Simulation summary

compound & symmetry & method & remark & result \\
\hline
Ba2GePoO6 & Fm-3m & a calculation of effective masses (r2SCAN on HSE06's structure, without spin-orbit coupling) & - & r2SCAN-calculated average mh* 0.82 m₀; electron effective mass for density of states calculations 0.77 m₀; electron effective mass in the lightest direction 0.31 m₀; largest principal value of the conduction-band effective mass tensor 0.31 m₀; CB to CB+1 separation ΔE at the CBM k-point 3.00 eV; DOS effective mass md* for holes 4.26 m₀ \\
La4Zn3As8 & P-42m & r2SCAN+rVV10 & - & transport spin polarisation Pt (negative for minority spin) 0.0 %; Fermi velocity (RMS average) 10.43 10⁵ m/s; lowest Drude plasma frequency in any crystal direction 1.16 eV; ρ0λ 26.5 10⁻¹⁶ Ω m²; ρλ along the best axis 18.2 10⁻¹⁶ Ω m²; resistivity–mean free path product along the least favorable axis 287.4 10⁻¹⁶ Ω m² \\
ThNi2P2 & Pnma & r2SCAN, for the best-conducting or the mean polarisation & above a zero of ε1 at 0.78 eV that is too damped to count & ħω_p of the lowest plasmon (most conductive polarisation or polarisation average) 17.44 eV \\
LiSiON & Pca21 & r2SCAN+D4 & - & magnetic moment 0.00 Bohr magnetons per atom \\